Calculated properties

Neutral interstitial F (F(i)) in TaSiC2 (space group No. 186) (32-atom supercell, referenced to the pure elements) was studied in PET-MAD-S 1.6 (machine-learned potential), where its formation energy equals -1.77 eV.
The neutral N vacancy (V(N)) in tungsten nitride WN (space group No. 164) (tungsten-rich, 36 atoms/cell) was studied in DFT-PBE (remark: doubtful: it includes the strain energy of another functional's geometry), where its formation energy equals 0.70 eV.
The (110) surface of Fe2Co2PtNi (space group P4/mmm) (8.2 Å film) was studied in DFT-PBE, where its surface energy equals 1.93 J/m².
Ni at the Si position (Ni(Si)) in WGeSi (space group No. 129) (1 out of 8) was studied in AM05, where its density of states within about 0.4 eV of the Fermi level equals 0.353 states/eV per atom.
Ti2Sn3S5Se5 (space group P3m1) was studied in SevenNet-l3i5+D3(BJ) (machine-learned potential), where its shear modulus (Hill average) equals 20.72 GPa, its Young's modulus (Hill average) equals 52.88 GPa, its elastic constant C11 equals 111.0 GPa, its elastic constant C12 equals 40.05 GPa, its elastic constant C13 equals 17.29 GPa and its elastic constant C33 equals 39.06 GPa.
Within r²SCAN+rVV10, GeSb2Te4 (space group No. 160) is found to have a calculated smallest direct gap of 0.181 eV.
Within DFT-PBEsol, a (110) surface slab of indium antimonide InSb (film thickness ~12 Å) is found to have an electron affinity of 4.10 eV.
Within PBE+D3, an ultrathin sheet of In3Sb3Se4S2Te3 (remark: doubtful: it includes the strain energy of another functional's geometry) is found to have a formation energy of -0.31 eV per atom.
Within DFT (LDA), substitutional vanadium in Mo (1 out of 32) is found to have a lattice constant a of 3.104 Å, a mean distance from the doped site to its 8 nearest neighbours of 2.673 Å and a change in volume per atom of -0.523 %.
a L12 TiZn3(1 1 1) slab (8.9 Å thick) was studied in DFT-PBEsol, where its density of states within about 0.2 eV of the Fermi level equals 0.855 states/eV per atom.
Within DFT-PBEsol, Na substituting for K in K2PdCl4 (space group P4/mmm) (1 in 8) (remark: doubtful: it includes the strain energy of another functional's geometry) is found to have a substitution energy of 0.63 eV.
Within DFT-r2SCAN, a neutral Cu vacancy in AgCuIn4 (space group I422) (24-atom cell) is found to have a density of states within about 0.4 eV of the Fermi level of 0.397 states/eV per atom.
Within optB88-vdW, neutral Fe on the Zn site (Fe(Zn)) in zinc iron oxide ZnFe2O4 (space group No. 141) (supercell size: 28 atoms) (remark: doubtful: the moment doesn't fit the electron count, so bands are partly filled on this k-mesh) is found to have a calculated gap between filled and empty levels of 0.000 eV.
Within MACE-MPA-0 (machine-learned potential), In6Al2Sb5As3 (space group No. 5) is found to have a volume of 31.9 Å³ per atom.
A neutral Ga self-interstitial (Ga(i)) in InGaPAs (space group No. 160) (28-atom supercell, referenced to the pure elements) was studied in DFT-PBE (remark: doubtful: it includes the strain energy of another functional's geometry), where its formation energy equals 3.13 eV.
Within DFT-PBE, Te at the S position (Te(S)) in a sheet of tungsten sulfide WS2 (1 out of 24) (remark: doubtful) is found to have an electron affinity of 3.78 eV.